Calculated properties

PBEsol predicts that CuPtNb in P-6m2 has a direction-averaged ρλ of 7.596 10⁻¹⁶ Ω m², a ρ0λ within the basal plane of 9.060 10⁻¹⁶ Ω m², a ρ × λ parallel to the c axis of 5.740 10⁻¹⁶ Ω m², an isotropic Poisson ratio (VRH) of 0.336, a polycrystalline longitudinal sound velocity of 5.088 km s⁻¹ and a polycrystalline shear wave velocity of 2.531 km s⁻¹.

PBEsol gives ZnBa2Si in R3m a direction-averaged ρλ of 30.08 10⁻¹⁶ Ω m², a ρ0λ within the basal plane of 27.12 10⁻¹⁶ Ω m², a ρ × λ parallel to the c axis of 38.51 10⁻¹⁶ Ω m² and an isotropic Poisson ratio (VRH) of 0.289.

PBEsol predicts that ScPt2Ga in I4/mmm has a direction-averaged ρλ of 42.87 10⁻¹⁶ Ω m², a ρ0λ within the basal plane of 56.14 10⁻¹⁶ Ω m², a ρ × λ parallel to the c axis of 29.10 10⁻¹⁶ Ω m² and an isotropic Poisson ratio (VRH) of 0.385.

PBEsol gives Rh2Ni in I4/mmm a direction-averaged ρλ of 3.767 10⁻¹⁶ Ω m², a ρ0λ within the basal plane of 3.737 10⁻¹⁶ Ω m², a ρ × λ parallel to the c axis of 3.829 10⁻¹⁶ Ω m², an isotropic Poisson ratio (VRH) of 0.284, a polycrystalline longitudinal sound velocity of 6.238 km s⁻¹ and a polycrystalline shear wave velocity of 3.426 km s⁻¹.

PBEsol gives Ga2CuTa in P4/mmm a direction-averaged ρλ of 15.30 10⁻¹⁶ Ω m², a ρ0λ within the basal plane of 15.81 10⁻¹⁶ Ω m², a ρ × λ parallel to the c axis of 14.39 10⁻¹⁶ Ω m², an isotropic Poisson ratio (VRH) of 0.282, a polycrystalline longitudinal sound velocity of 4.935 km s⁻¹ and a polycrystalline shear wave velocity of 2.718 km s⁻¹.

LDA gives trigonal barium disilicide ((11-20) in-plane biaxial strain of -0.75%) (remark: doubtful) a direction-averaged ρλ of 23.80 10⁻¹⁶ Ω m².

PBEsol predicts that CuBaTe2 in I-4m2 has a direction-averaged ρλ of 24.27 10⁻¹⁶ Ω m², a ρ0λ within the basal plane of 35.26 10⁻¹⁶ Ω m², a ρ × λ parallel to the c axis of 14.95 10⁻¹⁶ Ω m², an isotropic Poisson ratio (VRH) of 0.304, a polycrystalline longitudinal sound velocity of 3.458 km s⁻¹ and a polycrystalline shear wave velocity of 1.834 km s⁻¹.

r²SCAN gives In2Au3Ti in P4/mmm a direction-averaged ρλ of 13.78 10⁻¹⁶ Ω m², a ρ0λ within the basal plane of 12.52 10⁻¹⁶ Ω m² and a ρ × λ parallel to the c axis of 17.23 10⁻¹⁶ Ω m².

PBEsol predicts that BaCoIn3 in Pm-3m has a direction-averaged ρλ of 41.77 10⁻¹⁶ Ω m², an isotropic Poisson ratio (VRH) of 0.264, a polycrystalline longitudinal sound velocity of 3.899 km s⁻¹, a polycrystalline shear wave velocity of 2.208 km s⁻¹ and a θD^el of 250.7 K.

PBEsol gives RuY2Si in P4/mmm a direction-averaged ρλ of 14.03 10⁻¹⁶ Ω m², a ρ0λ within the basal plane of 16.54 10⁻¹⁶ Ω m², a ρ × λ parallel to the c axis of 10.76 10⁻¹⁶ Ω m², an isotropic Poisson ratio (VRH) of 0.321, a polycrystalline longitudinal sound velocity of 4.931 km s⁻¹ and a polycrystalline shear wave velocity of 2.532 km s⁻¹.

PBEsol predicts that Ag3Pt in I4/mmm has a direction-averaged ρλ of 11.26 10⁻¹⁶ Ω m², a ρ0λ within the basal plane of 11.65 10⁻¹⁶ Ω m², a ρ × λ parallel to the c axis of 10.56 10⁻¹⁶ Ω m², an isotropic Poisson ratio (VRH) of 0.370, a polycrystalline longitudinal sound velocity of 3.978 km s⁻¹ and a polycrystalline shear wave velocity of 1.806 km s⁻¹.

PBEsol predicts that SrPtZn2 in R-3m has a direction-averaged ρλ of 13.32 10⁻¹⁶ Ω m², a ρ0λ within the basal plane of 10.30 10⁻¹⁶ Ω m², a ρ × λ parallel to the c axis of 32.24 10⁻¹⁶ Ω m², an isotropic Poisson ratio (VRH) of 0.346, a polycrystalline longitudinal sound velocity of 3.448 km s⁻¹ and a polycrystalline shear wave velocity of 1.674 km s⁻¹.

PBEsol gives AgNiLa2 in P4/mmm a direction-averaged ρλ of 9.384 10⁻¹⁶ Ω m², a ρ0λ within the basal plane of 8.600 10⁻¹⁶ Ω m², a ρ × λ parallel to the c axis of 11.48 10⁻¹⁶ Ω m², an isotropic Poisson ratio (VRH) of 0.408, a polycrystalline longitudinal sound velocity of 3.181 km s⁻¹ and a polycrystalline shear wave velocity of 1.255 km s⁻¹.

PBEsol predicts that Ti2VSn in P4/mmm has a direction-averaged ρλ of 12.45 10⁻¹⁶ Ω m², a ρ0λ within the basal plane of 13.06 10⁻¹⁶ Ω m², a ρ × λ parallel to the c axis of 11.39 10⁻¹⁶ Ω m², an isotropic Poisson ratio (VRH) of 0.305, a polycrystalline longitudinal sound velocity of 5.674 km s⁻¹ and a polycrystalline shear wave velocity of 3.007 km s⁻¹.

PBEsol predicts that Cu2PtTi in I4/mmm has a direction-averaged ρλ of 10.31 10⁻¹⁶ Ω m², a ρ0λ within the basal plane of 7.942 10⁻¹⁶ Ω m², a ρ × λ parallel to the c axis of 25.62 10⁻¹⁶ Ω m², an isotropic Poisson ratio (VRH) of 0.336, a polycrystalline longitudinal sound velocity of 5.020 km s⁻¹ and a polycrystalline shear wave velocity of 2.495 km s⁻¹.

PBEsol predicts that PtPdZn in I4mm has a direction-averaged ρλ of 8.816 10⁻¹⁶ Ω m², a ρ0λ within the basal plane of 8.074 10⁻¹⁶ Ω m², a ρ × λ parallel to the c axis of 10.80 10⁻¹⁶ Ω m², an isotropic Poisson ratio (VRH) of 0.354, a polycrystalline longitudinal sound velocity of 4.508 km s⁻¹ and a polycrystalline shear wave velocity of 2.140 km s⁻¹.